Crystal; Method; Remark; Result; experimental value
monoclinic La2Si2O7(011) on top of columbite-type CaNb2O6(110); r²SCAN+rVV10; -; "work of separation 1.25 J/m²; shortest distance across 1.99 Å; interface dipole -2.01 eV"; -
cubic ZrO2(111) on top of hexagonal GaN(10-10); r²SCAN+rVV10; -; "work of separation 1.58 J/m²; shortest distance across 1.93 Å; interface dipole -0.163 eV"; -
P-3m1 CaCd2As2(0001) on F-43m ZnTe(111)B; r²SCAN+rVV10; -; interface dipole -0.171 eV; -
P-3m1 SnS2(0001) on P21/c Ba3P14(10-1); r²SCAN+rVV10 with HSE06 band edges; -; "valence offset (film less substrate) -1.02 eV; conduction offset (film less substrate) -1.17 eV"; -
cubic GaP(110)/α-SrTa2O6(100) stack; r²SCAN+rVV10 with HSE06 band edges; -; "valence offset (film less substrate) 4.19 eV; conduction offset (film less substrate) 1.60 eV"; -
GaGeTe/MoSe2 vdW heterojunction; r²SCAN+rVV10 with HSE06 band edges; this method failed a lab check: barrier for holes; hole barrier from the lower sheet into the upper -0.253 eV; -
matlockite-type BaHBr(001)/TiO2(100) [P4_2/mnm] stack; r²SCAN+rVV10 with HSE06 band edges; -; "valence offset (film less substrate) 1.76 eV; conduction offset (film less substrate) 2.46 eV"; -
rhombohedral RbLaO2(10-11)/InSe(0001) [P6_3/mmc] stack; r²SCAN+rVV10 with HSE06 band edges; -; "valence offset (film less substrate) 0.379 eV; conduction offset (film less substrate) 4.00 eV"; -
cubic PbTiO3(100)/cubic ZnS(100) stack; r²SCAN+rVV10 with HSE06 band edges; -; "valence offset (film less substrate) -0.246 eV; conduction offset (film less substrate) -0.943 eV"; -
tetragonal CuAl2(101) on top of antifluorite Rh2P(100); r²SCAN+rVV10; -; "work of separation 4.87 J/m²; shortest distance across 2.42 Å; contact potential -0.0571 eV"; -
CsCl-type HoMg(100) on top of orthorhombic Y3GaO6(110); r²SCAN+rVV10; this method failed a lab check: work of separation; work of separation 1.73 J/m²; -
Zn2SiO4 phase II; DFT-r2SCAN; -; energy of formation -2.25 eV/atom; Zn2SiO4 (willemite, R-3): formation enthalpy -1636.5 kJ/mol (298 K)
F-43m InSb(110) on Fdd2 Ag2O3(110); r²SCAN+rVV10; -; "work of separation 3.98 J/m²; shortest distance across 1.89 Å; interface dipole -1.87 eV"; -
hexagonal MoP(0001) on top of tetragonal Si3Ge(110) [diamond structure (100)]; r²SCAN+rVV10; -; "shortest distance across 2.41 Å; interface dipole -0.272 eV"; -
tetragonal CuMnAs(001) on top of half-Heusler LiAlSi(100); r²SCAN+rVV10; -; "shortest distance across 2.36 Å; interface dipole -0.0239 eV"; -
Pm-3m TmAu(111) on Pnma GeS(100); r²SCAN+rVV10; -; "shortest distance across 2.53 Å; interface dipole -1.54 eV"; -
rhombohedral RbIO3(11-20) on top of cubic SrTiO3(110); r²SCAN+rVV10; -; "work of separation 0.705 J/m²; shortest distance across 2.11 Å; interface dipole -0.438 eV"; -
zircon-type TaBO4(110) on top of tetragonal SrTiN2(001); r²SCAN+rVV10; -; "work of separation 0.521 J/m²; shortest distance across 2.65 Å; interface dipole 2.33 eV"; -
Fd-3m MgAl2O4(100) on P4/nmm BaHfN2(001); r²SCAN+rVV10 with HSE06 band edges; -; "valence offset (film less substrate) -3.73 eV; conduction offset (film less substrate) 1.39 eV"; -
trigonal La2O3(0001) on top of cubic Li2Te(111); r²SCAN+rVV10; -; "work of separation 0.730 J/m²; shortest distance across 1.87 Å; interface dipole -0.168 eV"; -
body-centered cubic Na(110) on top of cubic V3Sn(100), fit 4; r²SCAN+rVV10; -; "work of separation 1.21 J/m²; shortest distance across 3.09 Å; contact potential -1.48 eV"; -
trigonal La2O3(0001)/rhombohedral Bi2GeTe4(0001) stack; r²SCAN+rVV10 with HSE06 band edges; -; "valence offset (film less substrate) -1.81 eV; conduction offset (film less substrate) 3.12 eV"; -
P63mc AlN(10-10) on P42/mnm SnO2(100); r²SCAN+rVV10; -; "work of separation 2.79 J/m²; shortest distance across 1.82 Å; interface dipole -1.98 eV"; -
amorphous SiO2/HfO2 with a mixed-oxide dipole layer (75% W, 25% La); DFT-r2SCAN; a learned potential made the glass; "threshold shift -0.346 V; added thickness 4.04 Å; energy per cation from its crystalline oxide -0.216 eV"; -